First-principles data

compound  space group  theory  result
Al3Si  Pm-3m  r2SCAN  wavelength (dip in reflectance) 650 nm; reflectance (dip in reflectance) 85 %
NiHg4  Im-3m  r2SCAN  mean Bader basin volume (Ni) 12.3 Å³; mean Bader basin volume (Hg) 24.9 Å³
Na2AuSn3  P6_3/mmc  r2SCAN  bulk modulus 42 GPa
La2Rh3Sb2  I2_13  r2SCAN  nearest neighbours (Rh–Sb) 2.60 Å; nearest neighbours (La–Rh) 2.86 Å
Cs2KSb  P6_3/mmc  r2SCAN+rVV10  energy above hull 13 meV/atom; cohesive energy 1.89 eV/atom; density 3.60 g/cm³; formation energy with spin-orbit coupling -0.576 eV/atom
V12MoAl3  Pmmm  r2SCAN  mean Bader charge (V) 0.21 e; mean Bader charge (Mo) -1.41 e; mean Bader charge (Al) -0.38 e
Mg2SiTe4  I-42m  r2SCAN+rVV10  computed least direct gap 2.22 eV; computed band gap with spin-orbit coupling 1.74 eV
Sr2Ga3Ge  Pmm2  r2SCAN  interband ε2 (0.5 eV) 13; interband ε2 (0.75 eV) 11; interband ε2 (1 eV) 9.8; interband ε2 (1.25 eV) 9.3; interband ε2 (1.5 eV) 8.6; interband ε2 (2 eV) 19
Ca2NiGa  R3m  r2SCAN+rVV10  reflectance (450 nm) 56 %; reflectance (550 nm) 57 %; reflectance (633 nm) 58 %; reflectance (650 nm) 59 %
Pt2NbAl  P6_3/mmc  r2SCAN  nearest neighbours (Pt–Al) 2.55 Å; nearest neighbours (Pt–Nb) 2.80 Å
CaNi3AlB  P6/mmm  r2SCAN  wavelength (dip in reflectance) 400 nm; reflectance (dip in reflectance) 35 %
C4H4IN3  Cmce  HSE06  computed least direct gap 3.56 eV; computed band gap with spin-orbit coupling 3.50 eV; computed least direct gap with spin-orbit coupling 3.50 eV
YPdZnSi2  I-4m2  r2SCAN  field gradient Vzz (Zn) -1.42 ×10²¹ V/m²; field gradient's asymmetry (Zn) 0.00; quadrupole coupling size (Zn) 4.20 MHz; highest NQR line (Zn) 1.26 MHz; field gradient Vzz (Si) 1.06 ×10²¹ V/m²; field gradient's asymmetry (Si) 0.64
C23H27N3O3S  P1  HSE06  computed band gap 2.06 eV
lithium ditungstate (Li2W2O7)  P-1  r2SCAN shifted to the HSE06 gap  refractive index at 589 nm (at 39° from b) 1.96; refractive index at 589 nm (at 10° from c) 2.05; refractive index at 589 nm (at 37° from a) 2.07
Hf2IrIn  P4/mmm  r2SCAN  volume 19.4 Å³/atom